When Ca2SbF (Pmmn) is calculated with r2SCAN meta-GGA (remark: without LO-TO splitting), the highest optical phonon frequency at Γ is 278 cm^-1. When BeCdSn2SbAs3 (Cm) (-3.6% biaxial strain in the (001) plane) is calculated with r2SCAN meta-GGA (remark: without LO-TO splitting), the highest optical phonon frequency at Γ is 490 cm^-1. We ran SOGGA on tetragonal YSc₂InN₄ (P4/mmm) (under biaxial strain of +2% in the (001) plane) (remark: without LO-TO splitting) and found that its highest optical phonon frequency at Γ is 539 cm^-1. When rhombohedral SrHgC₂O₆ (R3̄) is calculated with MACE-MPA-0 (machine-learned potential) (remark: without LO-TO splitting), the highest optical phonon frequency at Γ is 1336 cm^-1. When monoclinic AuCuZn₄ (C2/m) is calculated with PET-OMat-S (machine-learned potential) (remark: without LO-TO splitting), the highest optical phonon frequency at Γ is 196 cm^-1. When orthorhombic YRhC₂ (Amm2) (uniaxial [010] strain of -2%) is calculated with DFT (PBEsol) (remark: without LO-TO splitting), the highest optical phonon frequency at Γ is 1424 cm^-1. We ran r2SCAN meta-GGA on triclinic Na₂InLaIBr₅ (P1) (remark: without LO-TO splitting) and found that its highest optical phonon frequency at Γ is 161 cm^-1. We ran BEEF-vdW on orthorhombic ordered Zn₀.₂₅Hg₀.₇₅Te (Amm2) (remark: without LO-TO splitting) and found that its highest optical phonon frequency at Γ is 153 cm^-1. We ran PET-OMat-S+D3(BJ) (machine-learned potential) on orthorhombic chlorogermane (Cmc2₁) (remark: without LO-TO splitting) and found that its highest optical phonon frequency at Γ is 2145 cm^-1. We ran r2SCAN+D3(BJ) on RbNaMgO2 (C2/c) (+3% biaxial strain in the (001) plane, other dimensions held) (remark: without LO-TO splitting) and found that its highest optical phonon frequency at Γ is 543 cm^-1. When orthorhombic CsPSSe₂ (Immm) (uniaxial [100] strain of -1.6%) is calculated with r2SCAN meta-GGA (remark: without LO-TO splitting), the highest optical phonon frequency at Γ is 519 cm^-1. When trigonal In₄B₂P₃As₃ (P3m1) (P = 4 GPa) is calculated with DFT (PBEsol) (remark: without LO-TO splitting), the highest optical phonon frequency at Γ is 739 cm^-1. When B2 MnPd (Pm3̄m) (under biaxial strain of +2.4% in the (001) plane) is calculated with DFT (PBEsol) (remark: not the ground state; without LO-TO splitting), the highest optical phonon frequency at Γ is 210 cm^-1. We ran PET-OMAD-S (machine-learned potential) on Cs2Te5 (C2/m) (remark: without LO-TO splitting) and found that its highest optical phonon frequency at Γ is 140 cm^-1. When trigonal Ba₃Ag₂Cd₂As₄ (P3̄m1) is calculated with MACE-MPA-0 (machine-learned potential) (remark: without LO-TO splitting), the highest optical phonon frequency at Γ is 155 cm^-1. We ran r2SCAN meta-GGA on AgZn2BO4 (I-42m) (remark: without LO-TO splitting) and found that its highest optical phonon frequency at Γ is 869 cm^-1.